formula  space group  functional  result
Ga4Se3S  P3m1  G₀W₀@r²SCAN (with r²SCAN's spin-orbit coupling added)  calculated direct QP gap (G₀W₀+SOC) 2.29 eV; calculated difference between the direct and fundamental band gaps (G0W0+SOC) 0.00 eV
tetragonal CuFe2Ge  No. 139  r²SCAN  density 8.34 g/cm3; formation energy ΔEcp relative to the most competing phases 59 meV atom⁻¹; atomization energy per atom 4.27 eV/atom; electronic density of states at the Fermi level N(EF) 0.37 per eV per atom